Relaxed structures from a DFT study of a neutral Al atom on Si's site in clean Si(001)-2×1, strained by +1.5% in its plane

They can include metastable forms and reference structures, such as a clean host or a free molecule. Learned potentials proposed many of the starting structures, and made any amorphous part.

A slab (AlH32Si223, net moment 1 μB), relaxed in r2SCAN+rVV10 with the first 64 atoms held:
256
Lattice="15.6054 0 0 0 15.6054 0 0 0 30" pbc="T T F"
H 1.144 1.951 6
H 2.758 1.951 6
H 5.045 1.951 6
H 6.659 1.951 6
H 8.946 1.951 6
H 10.56 1.951 6
H 12.848 1.951 6
H 14.462 1.951 6
H 1.144 5.852 6
H 2.758 5.852 6
H 5.045 5.852 6
H 6.659 5.852 6
H 8.946 5.852 6
H 10.56 5.852 6
H 12.848 5.852 6
H 14.462 5.852 6
H 1.144 9.753 6
H 2.758 9.753 6
H 5.045 9.753 6
H 6.659 9.753 6
H 8.946 9.753 6
H 10.56 9.753 6
H 12.848 9.753 6
H 14.462 9.753 6
H 1.144 13.655 6
H 2.758 13.655 6
H 5.045 13.655 6
H 6.659 13.655 6
H 8.946 13.655 6
H 10.56 13.655 6
H 12.848 13.655 6
H 14.462 13.655 6
Si 0 1.951 6.955
Si 3.901 1.951 6.955
Si 7.803 1.951 6.955
Si 11.704 1.951 6.955
Si 0 5.852 6.955
Si 3.901 5.852 6.955
Si 7.803 5.852 6.955
Si 11.704 5.852 6.955
Si 0 9.753 6.955
Si 3.901 9.753 6.955
Si 7.803 9.753 6.955
Si 11.704 9.753 6.955
Si 0 13.655 6.955
Si 3.901 13.655 6.955
Si 7.803 13.655 6.955
Si 11.704 13.655 6.955
Si 0 0 8.3
Si 3.901 0 8.3
Si 7.803 0 8.3
Si 11.704 0 8.3
Si 0 3.901 8.3
Si 3.901 3.901 8.3
Si 7.803 3.901 8.3
Si 11.704 3.901 8.3
Si 0 7.803 8.3
Si 3.901 7.803 8.3
Si 7.803 7.803 8.3
Si 11.704 7.803 8.3
Si 0 11.704 8.3
Si 3.901 11.704 8.3
Si 7.803 11.704 8.3
Si 11.704 11.704 8.3
Si 1.951 0 9.639
Si 5.853 0 9.646
Si 9.754 0 9.638
Si 13.654 0 9.646
Si 1.951 3.902 9.639
Si 5.852 3.902 9.646
Si 9.753 3.902 9.638
Si 13.654 3.901 9.646
Si 1.951 7.802 9.639
Si 5.852 7.802 9.646
Si 9.754 7.802 9.639
Si 13.654 7.802 9.646
Si 1.95 11.705 9.641
Si 5.852 11.704 9.646
Si 9.753 11.704 9.639
Si 13.654 11.704 9.646
Si 1.952 1.951 10.978
Si 5.853 1.951 10.991
Si 9.753 1.951 10.977
Si 13.653 1.951 10.991
Si 1.951 5.852 10.98
Si 5.853 5.851 10.993
Si 9.753 5.852 10.978
Si 13.654 5.851 10.993
Si 1.951 9.753 10.979
Si 5.853 9.753 10.992
Si 9.753 9.753 10.978
Si 13.654 9.753 10.992
Si 1.951 13.657 10.982
Si 5.854 13.655 10.993
Si 9.753 13.655 10.978
Si 13.652 13.655 10.992
Si 0.008 1.951 12.325
Si 3.895 1.952 12.327
Si 7.812 1.951 12.328
Si 11.694 1.952 12.328
Si 0.007 5.85 12.329
Si 3.894 5.851 12.33
Si 7.812 5.851 12.33
Si 11.694 5.851 12.329
Si 0.007 9.752 12.328
Si 3.894 9.753 12.328
Si 7.812 9.752 12.33
Si 11.695 9.753 12.329
Si 0.005 13.657 12.329
Si 3.897 13.655 12.332
Si 7.812 13.655 12.331
Si 11.693 13.656 12.33
Si 0.003 0.004 13.673
Si 3.892 0.004 13.673
Si 7.813 0.002 13.674
Si 11.684 0.003 13.672
Si 0.014 3.898 13.671
Si 3.895 3.899 13.674
Si 7.82 3.9 13.674
Si 11.693 3.901 13.675
Si 0.006 7.801 13.673
Si 3.887 7.802 13.672
Si 7.812 7.801 13.675
Si 11.686 7.802 13.672
Si 0.016 11.704 13.668
Si 3.896 11.702 13.673
Si 7.82 11.703 13.672
Si 11.694 11.705 13.673
Si 5.854 0.006 14.996
Si 9.749 0.006 15.048
Si 13.641 0.014 14.993
Si 1.954 3.894 15.039
Si 5.86 3.9 14.992
Si 9.756 3.902 15.048
Si 13.658 3.901 14.99
Si 1.947 7.797 15.039
Si 5.848 7.8 14.992
Si 9.749 7.801 15.046
Si 13.645 7.803 14.99
Si 1.956 11.7 15.038
Si 5.861 11.701 14.991
Si 9.757 11.703 15.045
Si 13.661 11.709 14.984
Si 1.947 15.601 15.032
Si 5.861 1.957 16.336
Si 13.635 1.963 16.339
Si 5.853 5.849 16.324
Si 13.652 5.85 16.32
Si 5.857 9.75 16.326
Si 13.653 9.759 16.316
Si 5.856 13.655 16.318
Si 13.66 13.664 16.312
Si 1.946 1.939 16.389
Si 9.749 1.956 16.411
Si 1.951 5.844 16.391
Si 9.75 5.851 16.404
Si 1.952 9.747 16.392
Si 9.753 9.751 16.403
Si 1.957 13.653 16.388
Si 9.755 13.657 16.396
Si 3.935 1.93 17.694
Si 15.561 1.941 17.695
Si 7.77 1.965 17.733
Si 11.723 1.978 17.74
Si 3.938 5.833 17.699
Si 15.565 5.847 17.695
Si 7.76 5.851 17.712
Si 11.744 5.852 17.706
Si 3.942 9.739 17.698
Si 7.766 9.743 17.715
Si 15.564 9.75 17.694
Si 11.748 9.764 17.703
Si 3.945 13.643 17.697
Si 7.765 13.658 17.702
Si 11.752 13.67 17.69
Si 15.573 13.66 17.689
Si 11.786 0.005 19.049
Si 3.918 3.872 19.033
Si 15.515 3.89 19.028
Si 3.985 7.785 19.035
Si 11.798 7.806 19.035
Si 15.575 7.798 19.038
Si 3.94 11.691 19.039
Si 7.725 11.705 19.042
Si 11.75 11.727 19.035
Si 15.538 11.708 19.022
Si 3.989 15.588 19.043
Si 15.577 15.6 19.046
Si 7.716 3.924 19.087
Si 11.696 3.941 19.105
Si 7.771 7.792 19.067
Si 7.77 15.604 19.056
Si 9.735 11.769 20.248
Si 9.786 0.037 20.269
Si 1.903 3.883 20.251
Si 1.983 7.794 20.254
Si 9.81 7.836 20.258
Si 1.925 11.696 20.253
Si 1.989 15.598 20.263
Si 9.682 4.023 20.377
Si 5.786 3.875 20.507
Si 13.63 3.89 20.503
Si 5.867 7.759 20.514
Si 13.69 7.791 20.504
Si 5.826 11.678 20.503
Si 13.648 11.718 20.482
Si 5.882 15.582 20.519
Si 13.689 15.599 20.508
Si 9.764 9.807 21.513
Si 1.954 1.942 21.58
Si 9.753 1.996 21.577
Si 1.915 5.837 21.555
Si 1.964 9.745 21.568
Si 1.956 13.643 21.569
Si 9.757 13.699 21.605
Si 9.755 6.033 21.756
Si 5.856 1.924 21.91
Si 13.66 1.942 21.895
Si 5.774 5.803 21.901
Si 13.701 5.829 21.896
Si 5.86 9.719 21.882
Si 13.708 9.766 21.854
Si 5.854 13.619 21.903
Si 13.668 13.647 21.9
Si 7.966 9.731 23.026
Si 11.636 9.744 23.022
Si 3.784 1.833 23.128
Si 11.586 1.848 23.093
Si 7.951 1.894 23.107
Si 0.122 2.043 23.116
Si 0.131 5.728 23.119
Si 3.72 5.928 23.077
Si 3.794 9.632 23.111
Si 0.142 9.856 23.107
Si 0.133 13.542 23.111
Si 3.781 13.735 23.112
Si 11.606 13.767 23.131
Si 11.688 5.855 23.159
Si 7.905 13.426 23.152
Al 7.724 5.497 23.38
Si 2.879 3.877 23.847
Si 0.999 7.792 23.833
Si 2.907 11.681 23.841
Si 10.69 11.727 23.831
Si 8.827 15.446 23.813
Si 1.004 15.597 23.842
Si 10.684 3.848 23.898
Si 8.663 7.632 23.87
Si 10.965 7.822 24.197
Si 11.047 0.001 24.539
Si 0.658 3.882 24.544
Si 3.22 7.777 24.504
Si 8.471 11.556 24.512
Si 0.682 11.696 24.532
Si 3.228 15.584 24.526
Si 8.524 3.604 24.665

A slab (AlH32Si223, net moment 1 μB), relaxed in r2SCAN+rVV10 with the first 64 atoms held:
256
Lattice="15.6054 0 0 0 15.6054 0 0 0 30" pbc="T T F"
H 1.144 1.951 6
H 2.758 1.951 6
H 5.045 1.951 6
H 6.659 1.951 6
H 8.946 1.951 6
H 10.56 1.951 6
H 12.848 1.951 6
H 14.462 1.951 6
H 1.144 5.852 6
H 2.758 5.852 6
H 5.045 5.852 6
H 6.659 5.852 6
H 8.946 5.852 6
H 10.56 5.852 6
H 12.848 5.852 6
H 14.462 5.852 6
H 1.144 9.753 6
H 2.758 9.753 6
H 5.045 9.753 6
H 6.659 9.753 6
H 8.946 9.753 6
H 10.56 9.753 6
H 12.848 9.753 6
H 14.462 9.753 6
H 1.144 13.655 6
H 2.758 13.655 6
H 5.045 13.655 6
H 6.659 13.655 6
H 8.946 13.655 6
H 10.56 13.655 6
H 12.848 13.655 6
H 14.462 13.655 6
Si 0 1.951 6.955
Si 3.901 1.951 6.955
Si 7.803 1.951 6.955
Si 11.704 1.951 6.955
Si 0 5.852 6.955
Si 3.901 5.852 6.955
Si 7.803 5.852 6.955
Si 11.704 5.852 6.955
Si 0 9.753 6.955
Si 3.901 9.753 6.955
Si 7.803 9.753 6.955
Si 11.704 9.753 6.955
Si 0 13.655 6.955
Si 3.901 13.655 6.955
Si 7.803 13.655 6.955
Si 11.704 13.655 6.955
Si 0 0 8.3
Si 3.901 0 8.3
Si 7.803 0 8.3
Si 11.704 0 8.3
Si 0 3.901 8.3
Si 3.901 3.901 8.3
Si 7.803 3.901 8.3
Si 11.704 3.901 8.3
Si 0 7.803 8.3
Si 3.901 7.803 8.3
Si 7.803 7.803 8.3
Si 11.704 7.803 8.3
Si 0 11.704 8.3
Si 3.901 11.704 8.3
Si 7.803 11.704 8.3
Si 11.704 11.704 8.3
Si 1.951 -0.001 9.64
Si 5.852 0 9.646
Si 9.753 0 9.639
Si 13.654 0 9.646
Si 1.951 3.902 9.639
Si 5.852 3.902 9.646
Si 9.753 3.902 9.638
Si 13.654 3.902 9.646
Si 1.951 7.802 9.639
Si 5.853 7.802 9.646
Si 9.754 7.802 9.638
Si 13.654 7.802 9.646
Si 1.951 11.704 9.639
Si 5.852 11.704 9.646
Si 9.753 11.704 9.638
Si 13.654 11.704 9.646
Si 1.952 1.951 10.979
Si 5.853 1.952 10.992
Si 9.753 1.951 10.978
Si 13.654 1.951 10.993
Si 1.951 5.852 10.98
Si 5.853 5.852 10.992
Si 9.753 5.852 10.978
Si 13.654 5.852 10.993
Si 1.952 9.753 10.979
Si 5.853 9.753 10.992
Si 9.753 9.753 10.978
Si 13.653 9.753 10.992
Si 1.951 13.653 10.981
Si 5.853 13.655 10.992
Si 9.752 13.654 10.978
Si 13.652 13.655 10.992
Si 0.008 1.952 12.329
Si 3.895 1.953 12.329
Si 7.812 1.951 12.33
Si 11.695 1.952 12.33
Si 0.008 5.853 12.329
Si 3.895 5.852 12.329
Si 7.812 5.852 12.33
Si 11.694 5.852 12.329
Si 0.007 9.752 12.327
Si 3.896 9.752 12.328
Si 7.812 9.751 12.329
Si 11.694 9.753 12.329
Si 0.004 13.653 12.328
Si 3.896 13.655 12.331
Si 7.812 13.654 12.33
Si 11.693 13.654 12.329
Si 0.009 -0.001 13.669
Si 3.891 0.003 13.672
Si 7.813 0.001 13.673
Si 11.686 0.001 13.671
Si 0.015 3.903 13.672
Si 3.896 3.903 13.674
Si 7.82 3.902 13.674
Si 11.694 3.903 13.675
Si 0.007 7.803 13.673
Si 3.889 7.802 13.673
Si 7.812 7.802 13.675
Si 11.685 7.803 13.673
Si 0.009 11.701 13.671
Si 3.897 11.702 13.672
Si 7.819 11.702 13.672
Si 11.691 11.703 13.673
Si 1.95 0 15.036
Si 5.852 0.003 14.993
Si 9.749 0.002 15.046
Si 13.649 0 14.983
Si 1.956 3.905 15.04
Si 5.861 3.904 14.993
Si 9.757 3.904 15.048
Si 13.658 3.904 14.991
Si 1.948 7.805 15.039
Si 5.85 7.801 14.995
Si 9.748 7.801 15.048
Si 13.647 7.802 14.989
Si 1.953 11.705 15.032
Si 5.861 11.699 14.992
Si 9.755 11.7 15.047
Si 13.651 11.697 14.992
Si 13.654 1.949 16.316
Si 5.861 1.955 16.328
Si 5.858 5.852 16.33
Si 13.651 5.856 16.324
Si 5.855 9.75 16.33
Si 13.638 9.745 16.331
Si 5.856 13.653 16.319
Si 13.657 13.654 16.313
Si 1.951 1.951 16.389
Si 9.754 1.953 16.403
Si 1.952 5.856 16.396
Si 9.752 5.853 16.407
Si 9.747 9.749 16.407
Si 1.945 9.76 16.387
Si 1.958 13.653 16.387
Si 9.753 13.654 16.396
Si 3.941 1.952 17.693
Si 7.77 1.961 17.721
Si 11.748 1.954 17.703
Si 15.565 1.951 17.692
Si 3.942 5.858 17.704
Si 7.766 5.854 17.721
Si 11.743 5.853 17.712
Si 15.565 5.858 17.698
Si 7.763 9.742 17.724
Si 11.726 9.737 17.727
Si 3.933 9.765 17.693
Si 15.56 9.757 17.692
Si 3.947 13.649 17.699
Si 7.764 13.652 17.704
Si 11.747 13.652 17.694
Si 15.574 13.657 17.686
Si 3.932 3.898 19.038
Si 15.52 3.902 19.032
Si 3.967 7.823 19.031
Si 15.56 7.812 19.038
Si 11.741 11.706 19.044
Si 15.534 11.71 19.027
Si 3.986 15.604 19.03
Si 7.774 15.603 19.048
Si 11.795 15.602 19.034
Si 15.584 15.603 19.031
Si 7.736 3.911 19.077
Si 11.742 3.903 19.051
Si 7.761 7.792 19.085
Si 11.747 7.782 19.089
Si 3.944 11.705 19.054
Si 7.723 11.703 19.05
Si 1.912 3.898 20.251
Si 9.747 3.912 20.3
Si 1.968 7.81 20.253
Si 1.922 11.704 20.259
Si 9.728 11.693 20.261
Si 1.992 15.604 20.255
Si 9.796 15.581 20.258
Si 9.751 7.751 20.356
Si 5.809 3.917 20.507
Si 13.634 3.908 20.508
Si 5.843 7.823 20.507
Si 13.678 7.811 20.509
Si 5.833 11.702 20.526
Si 13.642 11.715 20.487
Si 5.877 15.602 20.497
Si 13.7 15.601 20.488
Si 1.959 1.949 21.568
Si 9.825 1.933 21.556
Si 1.896 5.852 21.554
Si 1.958 9.755 21.575
Si 9.761 9.756 21.591
Si 9.768 13.64 21.582
Si 1.96 13.655 21.571
Si 9.762 5.78 21.741
Si 13.688 1.94 21.873
Si 5.834 1.952 21.876
Si 5.722 5.875 21.872
Si 13.67 5.865 21.902
Si 5.876 9.758 21.934
Si 13.679 9.778 21.879
Si 5.859 13.664 21.906
Si 13.676 13.656 21.883
Si 7.93 1.947 23.048
Si 3.778 1.853 23.118
Si 11.637 1.852 23.083
Si 0.132 2.05 23.104
Si 0.108 5.753 23.112
Si 3.694 5.972 23.081
Si 3.785 9.656 23.121
Si 11.625 9.706 23.098
Si 0.128 9.867 23.109
Si 0.132 13.555 23.109
Si 7.934 13.566 23.124
Si 3.785 13.761 23.117
Si 11.616 13.757 23.104
Si 11.651 5.95 23.162
Si 7.966 9.917 23.159
Al 7.673 5.953 23.322
Si 1.006 0.001 23.841
Si 2.88 3.906 23.832
Si 0.986 7.81 23.841
Si 2.902 11.709 23.845
Si 10.717 11.734 23.843
Si 8.905 15.573 23.799
Si 8.796 3.942 23.899
Si 8.893 7.925 23.941
Si 11.084 3.88 24.127
Si 3.23 0.003 24.53
Si 11.114 0.006 24.514
Si 0.659 3.899 24.52
Si 3.207 7.807 24.526
Si 11.132 7.865 24.494
Si 0.677 11.711 24.528
Si 8.493 11.759 24.57

A slab (AlH32Si223, net moment 1 μB), relaxed in r2SCAN+rVV10 with the first 64 atoms held:
256
Lattice="15.6054 0 0 0 15.6054 0 0 0 30" pbc="T T F"
H 1.144 1.951 6
H 2.758 1.951 6
H 5.045 1.951 6
H 6.659 1.951 6
H 8.946 1.951 6
H 10.56 1.951 6
H 12.848 1.951 6
H 14.462 1.951 6
H 1.144 5.852 6
H 2.758 5.852 6
H 5.045 5.852 6
H 6.659 5.852 6
H 8.946 5.852 6
H 10.56 5.852 6
H 12.848 5.852 6
H 14.462 5.852 6
H 1.144 9.753 6
H 2.758 9.753 6
H 5.045 9.753 6
H 6.659 9.753 6
H 8.946 9.753 6
H 10.56 9.753 6
H 12.848 9.753 6
H 14.462 9.753 6
H 1.144 13.655 6
H 2.758 13.655 6
H 5.045 13.655 6
H 6.659 13.655 6
H 8.946 13.655 6
H 10.56 13.655 6
H 12.848 13.655 6
H 14.462 13.655 6
Si 0 1.951 6.955
Si 3.901 1.951 6.955
Si 7.803 1.951 6.955
Si 11.704 1.951 6.955
Si 0 5.852 6.955
Si 3.901 5.852 6.955
Si 7.803 5.852 6.955
Si 11.704 5.852 6.955
Si 0 9.753 6.955
Si 3.901 9.753 6.955
Si 7.803 9.753 6.955
Si 11.704 9.753 6.955
Si 0 13.655 6.955
Si 3.901 13.655 6.955
Si 7.803 13.655 6.955
Si 11.704 13.655 6.955
Si 0 0 8.3
Si 3.901 0 8.3
Si 7.803 0 8.3
Si 11.704 0 8.3
Si 0 3.901 8.3
Si 3.901 3.901 8.3
Si 7.803 3.901 8.3
Si 11.704 3.901 8.3
Si 0 7.803 8.3
Si 3.901 7.803 8.3
Si 7.803 7.803 8.3
Si 11.704 7.803 8.3
Si 0 11.704 8.3
Si 3.901 11.704 8.3
Si 7.803 11.704 8.3
Si 11.704 11.704 8.3
Si 1.951 0 9.64
Si 5.852 0.001 9.646
Si 9.754 0 9.639
Si 13.655 0.001 9.645
Si 1.95 3.902 9.639
Si 5.852 3.902 9.646
Si 9.753 3.902 9.639
Si 13.654 3.902 9.646
Si 1.951 7.803 9.64
Si 5.852 7.802 9.646
Si 9.754 7.802 9.639
Si 13.655 7.802 9.646
Si 1.95 11.704 9.639
Si 5.852 11.704 9.646
Si 9.753 11.704 9.639
Si 13.654 11.703 9.645
Si 1.951 1.951 10.98
Si 5.852 1.951 10.992
Si 9.753 1.951 10.979
Si 13.654 1.952 10.993
Si 1.951 5.852 10.98
Si 5.852 5.852 10.993
Si 9.753 5.852 10.979
Si 13.654 5.852 10.993
Si 1.951 9.753 10.98
Si 5.853 9.752 10.992
Si 9.753 9.753 10.979
Si 13.654 9.752 10.992
Si 1.95 13.654 10.98
Si 5.852 13.655 10.991
Si 9.753 13.654 10.979
Si 13.654 13.655 10.987
Si 0.008 1.951 12.33
Si 3.895 1.953 12.33
Si 7.81 1.951 12.329
Si 11.695 1.953 12.33
Si 0.008 5.852 12.33
Si 3.895 5.852 12.33
Si 7.811 5.852 12.33
Si 11.696 5.852 12.33
Si 0.007 9.752 12.33
Si 3.896 9.753 12.33
Si 7.811 9.752 12.329
Si 11.695 9.753 12.329
Si 0.003 13.654 12.326
Si 3.895 13.655 12.329
Si 7.81 13.655 12.328
Si 11.698 13.655 12.326
Si 3.888 0.001 13.671
Si 7.81 0 13.672
Si 11.689 -0.001 13.669
Si 0.016 3.902 13.674
Si 3.895 3.902 13.676
Si 7.817 3.902 13.674
Si 11.695 3.903 13.676
Si 0.009 7.802 13.676
Si 3.888 7.803 13.674
Si 7.81 7.802 13.675
Si 11.687 7.802 13.674
Si 0.011 11.705 13.67
Si 3.897 11.704 13.673
Si 7.817 11.703 13.671
Si 11.697 11.705 13.671
Si 0.005 15.603 13.67
Si 5.848 0.002 14.992
Si 9.75 -0.001 15.037
Si 13.647 0.002 14.991
Si 1.956 3.903 15.043
Si 5.859 3.903 14.996
Si 9.756 3.904 15.045
Si 13.66 3.903 14.992
Si 1.949 7.801 15.044
Si 5.849 7.801 14.995
Si 9.748 7.802 15.045
Si 13.648 7.802 14.992
Si 1.953 11.705 15.032
Si 5.861 11.702 14.995
Si 9.759 11.707 15.037
Si 13.657 11.7 14.993
Si 1.945 15.602 15.035
Si 5.852 1.951 16.327
Si 13.654 1.954 16.326
Si 5.853 5.853 16.332
Si 13.656 5.853 16.326
Si 13.654 9.748 16.331
Si 5.853 9.751 16.33
Si 5.853 13.656 16.325
Si 13.652 13.655 16.32
Si 1.948 1.945 16.387
Si 9.755 1.947 16.392
Si 1.959 5.852 16.402
Si 9.746 5.853 16.405
Si 1.949 9.76 16.387
Si 9.755 9.759 16.391
Si 1.955 13.652 16.389
Si 9.747 13.655 16.395
Si 3.93 1.948 17.695
Si 7.772 1.952 17.701
Si 11.739 1.957 17.705
Si 15.569 1.953 17.701
Si 3.945 5.852 17.718
Si 7.761 5.856 17.722
Si 11.742 5.852 17.704
Si 15.571 5.855 17.703
Si 15.573 9.748 17.704
Si 3.93 9.755 17.697
Si 7.776 9.755 17.702
Si 11.737 9.75 17.709
Si 3.941 13.649 17.704
Si 7.762 13.657 17.712
Si 11.736 13.655 17.697
Si 15.57 13.651 17.689
Si 11.782 0.002 19.039
Si 3.936 3.885 19.046
Si 15.534 3.906 19.044
Si 3.987 7.819 19.045
Si 11.733 11.708 19.045
Si 15.532 11.705 19.034
Si 3.979 15.602 19.039
Si 15.581 15.598 19.03
Si 7.761 0.008 19.057
Si 7.709 3.89 19.051
Si 11.73 3.908 19.057
Si 7.761 7.817 19.06
Si 11.781 7.795 19.055
Si 15.596 7.8 19.056
Si 3.937 11.7 19.052
Si 7.712 11.703 19.052
Si 9.784 0.003 20.27
Si 1.923 3.91 20.276
Si 9.71 3.923 20.282
Si 2.001 7.781 20.294
Si 9.782 7.798 20.288
Si 1.921 11.694 20.266
Si 9.716 11.707 20.264
Si 1.981 15.598 20.262
Si 5.816 3.875 20.499
Si 13.632 3.903 20.5
Si 5.873 7.846 20.499
Si 13.695 7.81 20.496
Si 5.819 11.707 20.532
Si 13.631 11.711 20.489
Si 5.867 15.591 20.518
Si 13.692 15.59 20.481
Si 1.94 1.946 21.564
Si 9.768 1.971 21.587
Si 1.943 5.836 21.642
Si 1.953 9.746 21.586
Si 9.759 9.759 21.584
Si 1.95 13.648 21.575
Si 9.752 13.658 21.583
Si 9.76 5.846 21.65
Si 5.801 1.941 21.878
Si 13.688 1.929 21.859
Al 5.786 5.864 21.948
Si 13.685 5.861 21.885
Si 5.842 9.759 21.911
Si 13.671 9.769 21.875
Si 5.838 13.655 21.909
Si 13.67 13.652 21.887
Si 11.646 1.816 23.084
Si 3.737 1.89 23.12
Si 0.116 2.042 23.103
Si 7.879 1.967 23.089
Si 0.097 5.733 23.14
Si 11.656 5.992 23.119
Si 3.766 9.657 23.146
Si 11.617 9.677 23.097
Si 7.932 9.841 23.127
Si 0.113 9.859 23.102
Si 0.123 13.543 23.115
Si 7.912 13.532 23.125
Si 11.6 13.748 23.1
Si 3.769 13.769 23.128
Si 7.902 5.85 23.2
Si 3.713 5.981 23.257
Si 2.887 11.715 23.849
Si 10.714 11.708 23.843
Si 0.991 15.599 23.839
Si 8.828 15.561 23.842
Si 2.815 3.933 23.901
Si 10.971 3.893 23.88
Si 0.939 7.807 23.873
Si 8.896 7.836 23.905
Si 8.691 3.888 24.185
Si 3.211 0.022 24.524
Si 11.134 7.844 24.537
Si 0.659 11.698 24.533
Si 8.489 11.693 24.536
Si 11.059 15.595 24.51
Si 0.579 3.87 24.563
Si 3.13 7.851 24.6
